Computed values

Task: estimate the r2SCAN ΔSCF on r2SCAN+rVV10 geometries result for a C atom (bonded to H, C and N; one of 2 alike) of intact adsorbed 1,3-dimethylimidazol-2-ylidene on amorphous SiO2 with 4.1 Si-CH3 groups/nm² (adsorbed at a surface density of 0.69 × 10¹⁴ per cm²) (remark: its lab check passed, but had no case like this; one small patch, and a learned potential made the glass).
Answer: C 1s binding energy (referenced to the vacuum level of the adsorbate-free surface, calibrated to one measured line) 291.39 eV

Q: What does PBEsol ΔSCF on r2SCAN+rVV10 geometries give for a C atom (bonded to F and 2 C, and to Ru of the surface; C-F 1.38 Å, C-C 1.47 to 1.50 Å, C-surface Ru 2.15 Å) of intact adsorbed hexafluorobutadiene on clean Ru(0001) (adsorbed at a surface density of 0.99 × 10¹⁴ per cm²) (remark: its lab check passed, but had no case like this)?
A: The C 1s core-level binding energy relative to EF (calibrated against one experimental peak) is 285.67 eV.